First-principles data

Zn2Ag2SrBa (space group P-3m1, trigonal); GGA-PBEsol; c33: 35.13 GPa; c44: 14.43 GPa; Poisson's ratio (Voigt–Reuss–Hill average): 0.355; longitudinal wave velocity of the polycrystalline aggregate: 2.993 km s⁻¹; polycrystalline transverse sound velocity: 1.417 km s⁻¹; Debye temperature (elastic): 160.0 K
A15 PdV3 (space group Pm-3n, cubic), point defect Pt_V, 1 out of 24; SCAN+rVV10; electronic density of states near the Fermi level (within about 0.4 eV): 1.153 states/eV per atom
Al6NiCo (space group P-6m2, hexagonal), point defect Fe_Ni, 1 out of 4; vdW-DF (remark: doubtful: it includes the strain energy of another functional's geometry); energy of substitution: -0.63 eV
L12 Co3Ta, point defect W_Ta, 25% W doping; MGGAC; electronic density of states near the Fermi level (within about 0.4 eV): 0.699 states/eV per atom
WAlLaO6(11-20) (space group P312, trigonal), 10.1 Å thick film; LDA; theoretical bandgap energy: 2.79 eV
Y3ZnGa3Ge2 (space group P31m); AM05; electronic density of states near the Fermi level (within about 0.4 eV): 0.394 states/eV per atom
Co7Ti4Ge6 (space group Im-3m, cubic), point defect Sn_Co (6-fold site), 1 out of 14; MVS (remark: doubtful); total magnetization of the cell: 15.91 μ_B
AgS2 (space group Fmmm, orthorhombic); rVV10; electronic density of states near the Fermi level (within about 0.2 eV): 0.182 states/eV per atom
In3Rh2Sc3(10-10) (space group P-62m, hexagonal), 19.2 Å thick film; HSE; theoretical bandgap energy: 0.00 eV
TiZrMgO5(0 0 1) (space group C2/m, monoclinic), 10.2 Å thick film; r²SCAN; theoretical direct gap E_g,dir: 2.498 eV
Mo3Nb2Ta(0 1 0) (space group Amm2, orthorhombic), 9.6 Å thick film; GGA-PBEsol; electronic density of states near the Fermi level (within about 0.2 eV): 1.092 states/eV per atom
Al9Cu4Ni2 (space group P-3m1, trigonal), neutral point defect Ni_i, 45-atom cell, chemical potentials of the pure elements; LDA (remark: doubtful: it includes the strain energy of another functional's geometry); E_f: -1.09 eV
SrPO3F (strontium monofluorophosphate) (space group P21/c, monoclinic), neutral point defect V_O (site 2 of 3), 24-atom cell, chemical potentials of the pure elements; r²SCAN+D4; E_f: 4.74 eV
Nb3Te4 (space group P63/m, hexagonal), point defect Au_Nb, 1 out of 12; r²SCAN+D3(BJ); energy of substitution: 1.89 eV
CdPb2S3 (space group Immm, orthorhombic), neutral point defect V_S (site 2 of 2), 30-atom supercell; evGW0@r²SCAN; theoretical widest band gap in the vicinity of the Fermi level: 0.578 eV; theoretical energy gap between occupied and unoccupied states: 0.578 eV
PuCaO4 (space group R-3m, rhombohedral); GGA-PBEsol; a: 3.836 Å; unit cell dimension c: 17.31 Å
Mo5WNb4(1 1 0) (space group P4/mmm, tetragonal), 9.0 Å thick film; vdW-DF3-opt2; vacuum work function: 4.67 eV
bridgmanite (magnesium metasilicate), point defect As_O (4-fold site), 1 out of 24; PBEsol+D3(BJ); total magnetization of the cell: 1 μ_B; maximum local spin moment: 0.539 μ_B
Hf2PSe (space group R3m, rhombohedral); r²SCAN; electronic density of states near the Fermi level (within about 0.4 eV): 0.544 states/eV per atom
V3B2 (space group P4/mbm), Au substituting for V (12-fold site), 1 in 18; LDA; electronic density of states near the Fermi level (within about 0.4 eV): 0.445 states/eV per atom
AlZrHf5As2 (space group Amm2, orthorhombic); r²SCAN; E_form: -0.71 eV per atom
V4C2Si (space group Cmcm), neutral V vacancy (3-fold site), 42-atom cell; GGA-PBEsol; electronic density of states near the Fermi level (within about 0.4 eV): 0.586 states/eV per atom
ZnAuLaCa (space group F-43m, cubic); HISS+SOC; electronic density of states near the Fermi level (within about 0.2 eV): 0.543 states/eV per atom; ⟨v_F⟩: 4.563 10⁵ m/s
Ni5Pt2Fe (space group Cmmm, orthorhombic), neutral point defect V_Ni (site 3 of 3), 32-atom supercell; TM; electronic density of states near the Fermi level (within about 0.4 eV): 1.021 states/eV per atom; spin polarization P close to the Fermi level: -48.02 %; total magnetization of the cell: 28.1 μ_B; maximum local spin moment: 3.047 μ_B